First-principles data

Au3AgIn3Sb2 (space group I-4m2)
functional: LDA
DOS near EF (about ±0.2 eV): 0.285 states/eV per atom

FeY2C (space group No. 71), +1% biaxial strain in the (001) plane
functional: LDA
DOS near EF (about ±0.2 eV): 0.894 states/eV per atom
⟨vF⟩: 2.752 10⁵ m/s
spin polarization P close to the Fermi level: 7.14 %
max. atomic spin moment ms: 0.645 μ_B

IrO2 (space group P42/mnm), +4.5% shear strain between [110] and [001]
functional: HSE06
DOS near EF (about ±0.2 eV): 0.381 states/eV per atom
E_strain: 8.308 meV atom⁻¹
shear component of the stress tensor: 5.648 GPa

MoWNbS6 (space group No. 156)
functional: r2SCAN
DOS near EF (about ±0.2 eV): 0.290 states/eV per atom